Calculated properties

Calculations on Ca on Ga's site next to N on O's site in β-Ga2O3 (space group C2/m) (charge +3, spin 1/2, on the O site with 3 Ga at a mean 1.91 Å and the Ga site with 6 O at a mean 2.00 Å, about C1 symmetry, nucleus: Ga with 5 O at 1.84 to 2.15 Å, 2.72 Å from the atom with the most spin) with HSE06 yield a quadrupole coupling eQVzz/h of ⁶⁹Ga of 36.9 MHz, a field-gradient asymmetry η of 0.07, a net spin on the atom (in its Voronoi cell) of 0.005 electrons, a net s spin on the atom (in its PAW sphere) of 0.001 electrons and a net d spin on the atom (in its PAW sphere) of 0.003 electrons.

With HSE06, we obtain for the (Cd_{Ga}–Mg_{Ga}) defect complex in wurtzite GaN (charge -1, spin 1/2, about Cs symmetry, nucleus: Ga with 4 N at 1.92 to 1.97 Å, 4.43 Å from the atom with the most spin, mean of 2 alike) a quadrupole coupling eQVzz/h of ⁶⁹Ga of -10.1 MHz, a field-gradient asymmetry η of 0.33, a net spin on the atom (in its Voronoi cell) of 0.001 electrons, a net p spin on the atom (in its PAW sphere) of 0.001 electrons and a net d spin on the atom (in its PAW sphere) of 0.001 electrons.